First-principles data

## Li-Cu-Ag-Zn compound LiCuAg3Zn4 (space group No. 44), +1% biaxial strain in the (010) plane
GAM results
density of states within about 0.2 eV of the Fermi level: 0.278 states/eV per atom
energy relative to the unstrained cell: 1.297 meV/atom
mean in-plane stress, positive in tension: 1.510 GPa

## Ti8CuPdZn2 (space group I4/mmm)
hybrid DFT (HSE06) results
computed band gap: 0.0 eV

## thortveitite-type In2Ge2O7 (space group C2/m)
DFT (PBEsol) results
hole mass (harmonic mean over directions): 1.216 m_e

## barium indium silicide (BaIn6Si2) (space group No. 123)
DFT (r2SCAN) results
density of states within about 0.2 eV of the Fermi level: 0.461 states/eV per atom

## Zr-Pd-Au-Ga compound Zr2PdAuGa2 (space group No. 156), P3m1 order with 25% unlike pairs
DFT (r2SCAN) results
remark: doubtful: it includes the strain energy of another functional's geometry
formation energy: -0.7 eV per atom

## manganese niobium oxide (MnNbO3) (space group No. 148)
EV93 results
density of states within about 0.2 eV of the Fermi level: 0.282 states/eV per atom
spin polarisation near the Fermi level: -99.52 %
largest spin moment on one atom: 4.294 μB

## Rh-Co-Ag-Cu compound RhCo3Ag3Cu (space group No. 115)
DFT (LDA) results
remark: doubtful: it includes the strain energy of another functional's geometry
formation energy: 0.4 eV per atom

## CH4N2O (space group No. 62), at 2 GPa
M06-HF results
computed smallest direct gap: 12.89 eV